r2SCAN's bands fitted to HSE06's (without spin-orbit coupling) run on ScAlCO [P63mc], temperature: 300, bands: hse06, carriers: electrons, doping: 19 finished: electronic gap of the bands employed (HSE06 hybrid functional) = 2.18 eV
DFT-r2SCAN run on monoclinic Nb₃ScC₄ [C2/m, No. 12] finished: cell volume per atom = 11.4 Å³/atom
the Bethe-Salpeter equation (on r2SCAN's bands) run on ZrGe2O6 [P-31m] finished: lowest singlet exciton binding energy from the Bethe–Salpeter equation = 0.781 eV, exciton singlet–triplet splitting = 12.2 meV, oscillator strength of the first bright exciton along its strongest polarization direction = 0.4 per nm³, total oscillator strength per unit volume of the lowest-energy bright exciton = 0.278 per nm³, splitting between the lowest singlet and the first non-dark singlet = 56 meV, first bright exciton energy above S1 = 56 meV
DFT-r2SCAN run on tetragonal ordered Mg₀.₇₅Hg₀.₂₅Te [I4̄2m, No. 121] finished: mass per unit volume = 4.76 g/cm^3, energy above the convex hull of competing phases = 10 meV/atom, E_coh = 2.67 eV atom⁻¹
DFT-r2SCAN run on monoclinic TiCr₂S₄ [C2/m, No. 12] finished: mass per unit volume = 3.79 g/cm^3, energy above the convex hull of competing phases = 10 meV/atom, E_coh = 4.58 eV atom⁻¹, density of states at the Fermi energy = 0.17 per eV per atom
DFT-r2SCAN run on K2Pb2Ge2O7 [P-3] finished: net magnetization = 0.00 μ_B/atom
r2SCAN+U run on monoclinic V₃PrBa₂O₁₁ [P2₁/c, No. 14] (remark: 4f levels left out) finished: calculated electronic band gap = 3.94 eV
DFT-r2SCAN run on Cr3S4-type Ti₂FeS₄ finished: spin polarization P of the electric current (P < 0 for minority spin) = -43 %
the RPA on the rivals' mixture (on r2SCAN's orbitals) run on TiGeSi [Cmcm] finished: RPA energy relative to competing phases = 28 meV/atom
DFT-r2SCAN run on monoclinic strontium dialuminate (SrAl₄O₇) [C2/c, No. 15] finished: ion-clamped dielectric constant (r²SCAN) = 2.66
G0W0 from r2SCAN run on rhombohedral Sn₄As₃ [R3̄m, No. 166] finished: hot-electron lifetime at 2 eV (G0W0) = 12.5 fs, mean free path for inelastic scattering of 2 eV electrons at the G0W0 level = 16.3 nm, mean free path for inelastic scattering of 5 eV electrons at the G0W0 level = 2.62 nm, G0W0 hole lifetime at 2 eV = 11.9 fs, G0W0 hole inelastic mean free path at 2 eV = 9.9 nm
DFT-r2SCAN run on tetragonal ZnCuAgSiTe₄ [I4̄, No. 82] finished: ion-clamped dielectric constant (r²SCAN) = 10.02